transition-state theory on r2SCAN+rVV10 predicts that the reaction P=O + H2 → P(H)-OH of one molecule with one P=O bond in phosphosilicate glass with one P to eight Si (modelled as Si32P4O74) (at one 1.45 Å bond picked as typical, with the attacked P bonded to O at 1.45, O at 1.57, O at 1.57 and O at 1.58 Å, and the double bond's O to 1 P) (remark: not checked against measurements; the glass is a bond-switching model; no tunnelling or back reaction) has a log10 of the attempt frequency in s⁻¹ at 900 °C, including the zero-point energy factor of 8.9. PBEsol on HSE06 geometries predicts that F on O's site next to interstitial H in HfSiO4 (space group I41/amd) (charge -1, spin 1/2, about C1 symmetry, nucleus: Si with 1 H at 1.47 Å, 3 O at 1.65 to 1.67 Å and 1 F at 1.98 Å, 3.59 Å from the atom with the most spin) (remark: this charge is never the stable one; the isotropic part lacks core polarization) has an isotropic ²⁹Si hyperfine parameter A_iso of -133 MHz and a ²⁹Si dipolar hyperfine coupling T (A∥ = a_iso + 2T) of -2.99 MHz. r2SCAN with a full core hole predicts that an O atom (neighbours Ga at 1.87 Å (which has 4 O), Ga at 1.87 Å (4 O), Zn at 1.97 Å (4 O); 2.53 Å from the defect) at an O vacancy (charge 0; the missing O was bonded to 2 Ga and 1 Zn; nearest metals Ga at 1.4 Å, Ga at 1.6 Å, Zn at 2.3 Å, Ga at 2.8 Å and Ga at 3.2 Å) in amorphous Ga-Zn oxide (Ga:Zn = 5:1) (remark: such values missed their lab check; a learned potential made the glass) has a shift in the O K-edge absorption threshold with respect to the same atom without the defect of 0.26 eV and a ΔE_centroid (O K-edge XAS, relative to the same atom without the defect) of -0.28 eV. LAK on r2SCAN geometries gives a Zn atom (bonded to 4 O; 3.73 Å from the defect) at interstitial H (charge +1; as a hydroxyl; nearest metals Zn at 2.3 Å, Zn at 2.5 Å, Zn at 2.5 Å, In at 2.6 Å and Zn at 2.7 Å) in amorphous InZnO_x (In/Zn = 1/2) (remark: such values missed their lab check; a learned potential made the glass) a ⁶⁷Zn quadrupolar coupling constant C_Q of 15.0 MHz. hybrid DFT (HSE06) predicts that the lithium-sulfur pair (LiGa–SO) in β-gallia (charge -1, spin 1/2, on the Ga site with 4 O at a mean 1.84 Å and the O site with 3 Ga at a mean 1.91 Å, about Cs symmetry, nucleus: S with 2 Ga at 2.30 Å and 1 Li at 2.37 Å, part of the defect and with the most spin) (remark: this charge is never the stable one; the isotropic part lacks core polarization) has an isotropic ³³S hyperfine constant of 14.8 MHz and a dipolar part T of the ³³S hyperfine tensor (A∥ = A_iso + 2T) of 75.5 MHz. LAK on r2SCAN geometries predicts that an H atom (neighbours In at 1.92 Å (which has 5 O), In at 2.11 Å (5 O); nearest O at 2.65 and 2.67 Å) at an O vacancy holding one H (charge 0; as H on metal; the missing O was bonded to 4 In; nearest metals In at 2.4 Å, In at 2.5 Å, In at 2.5 Å, In at 2.5 Å and In at 2.6 Å) in amorphous In2O3 (remark: a learned potential made the glass; it may ionize in a larger cell; this form is never the stable one in HSE06) has an atomic s spin population ρs in the PAW sphere of 0.019 electrons. HSE06 ΔSCF on r2SCAN+rVV10 geometries gives a Zn atom (bonded to 3 O of the surface) of the adsorbed product of the step ZnEt* → Zn* + Et* (earlier: ZnEt2 dissociates at its bond to Et) on ZrO2(-111) (monoclinic, clean surface) (coverage 0.75 per nm²) (remark: its lab check passed, but had no case like this; its calibration, in a metal, may not carry over; the product may have lower forms; less sure, as electrons probably drifted into a level that the hole pulls down) a Zn 2p3/2 BE (vs. E_vac of the adsorbate-free surface, one-point calibration to experiment) of 1028.04 eV. HSE06-D3(BJ)//r2SCAN+rVV10 predicts that the etch step PF3(g) → F (on 1 Ni) + PF2 (on 1 O), which forms POF2, where the POF2 is held as an anion (PF3 breaking its P-F bond) on bare NiO(100) (1.38 nm² cell) (remark: not checked against measurements; no Hubbard U) has a reaction energy referenced to the separated reactants of 0.12 eV. binary-encounter-Bethe (BEB) theory on G0W0 levels//ωB97X-D3(BJ) gives gaseous ZnEt2(NCMe) (name: (acetonitrile)diethylzinc) (remark: this method missed its lab check) a maximum total ionisation cross section by electron impact of 22.5 Å². LAK on r2SCAN geometries predicts that an In atom (bonded to 5 O; 3.85 Å from the defect) at an O vacancy holding one H (charge -1; as H on metal; the missing O was bonded to 4 In; nearest metals In at 2.0 Å, In at 2.5 Å, In at 2.5 Å, Ga at 2.7 Å and In at 3.2 Å) in amorphous In-Ga-Zn-O (In:Ga:Zn = 10:1:1) (remark: such values missed their lab check, which had only other elements; a learned potential made the glass; it may ionize in a larger cell; metals trap two of the electrons, and in HSE06 such forms are almost never as stable as charge +1; includes a lasting rearrangement of the glass) has an indium-115 quadrupolar coupling C_Q of 119 MHz. harmonic transition-state theory on rev-vdW-DF2 gives the reaction CNH* → NH* + C* on Si-terminated HfSi(210) (axes b < c < a) (remark: this method missed its lab check on barriers; the surface itself rearranges; a much lower path may exist) a log10 of the forward rate constant in s⁻¹ at 200 °C of 0.2, a log10 of the forward rate constant in s⁻¹ at 300 °C of 2.4, a log10 of the forward rate constant in s⁻¹ at 400 °C of 4.0 and a log10 of the reverse rate coefficient in s⁻¹ per surface site at 300 °C, for unit coverages of the reacting species of -3.3. ωB97X-D3(BJ) gives the gas-phase protonolysis TS for Mo(NH2)2F4 + NH3 → Mo(NH2)3F3 + HF (singlet path) an imaginary frequency magnitude of 212 cm-1 and a Hirshfeld fragment charge (first reactant) of -0.06 e. RPBE on r2SCAN geometries predicts that In on Zr's site in ZrC (space group Fm-3m) (remark: not checked against measurements) has a solution energy of In relative to bulk In and bulk Zr of 5.96 eV. LAK on r2SCAN geometries gives c-BN:O (F-43m) with O_N on 6.25% of N sites, 5.3×10²¹ cm⁻³ (periodic array of neutral dopants, at the undoped r2SCAN lattice, no spin-orbit coupling) (remark: not checked against measurements; the mass is rough, as the band is strongly mixed) a doped-to-undoped band velocity ratio at the Fermi surface, corrected for supercell band folding of 1.01. r2SCAN ΔSCF on r2SCAN+rVV10 geometries predicts that a surface O atom (bonded to 3 Al; 2.5 Å below the adsorbate-free surface's top heavy atom) beside intact adsorbed HfCl4 on hydroxylated α-Al2O3(0001), with 5.1 terminal OH and 5.1 bridging OH per nm² (coverage 0.73 per nm²) (remark: its lab check passed, but had no case like this; a bond of the surface opens) has an O 1s BE (vs. E_vac of the adsorbate-free surface, one-point calibration to experiment) of 535.87 eV, an O 1s BE shift from the substrate signal of -0.65 eV, an initial-state contribution to the substrate-referenced oxygen 1s binding-energy shift of -1.02 eV and an O 1s final-state shift vs. the substrate line of 0.37 eV. RPBE//rev-vdW-DF2 gives cyclo[C(CH)CCCHCH(O)]* + * → cyclo[C(CH)CCCCH(O)]* + H* over Ir(100) a forward barrier Ea,fwd, referenced to the adsorbed reactant of 1.04 eV.